- monoclinic HfO₂ (P2₁/c, no. 14), tantalum-nitrogen pair (Ta_Hf–Nᵢ), lowest formation energy configuration for each q: DD-r2SCAN (remark: the pair may not be bound; not checked against measurements) P_min (q = +2, E_F at VBM), lowest principal value of the elastic dipole tensor P_ij (P > 0 for expansion) -9.1 eV, elastic dipole tensor, middle principal component, q = +2, E_F at VBM, positive if the defect expands the lattice 2.2 eV, largest principal value of the elastic dipole tensor in charge state +2 with the Fermi level at the VBM (positive for lattice expansion) 4.8 eV
- low quartz (SiO₂), boron-germanium pair (B_Si–Ge_Si), spin-polarized, total moment 1 μB at charge state -2 and 0 μB at charge state -3, not the lowest-energy structure but a metastable one at charge state -3: DFT (r2SCAN) (remark: one charge is never the lowest (negative U); the pair isn't bound at some charges; an unsure charge correction; such values missed their lab check) reorganization energy in charge state -2, from the optimized geometry of charge state -3 1.85 eV, reorganization energy in charge state -3, from the optimized geometry of charge state -2 2.14 eV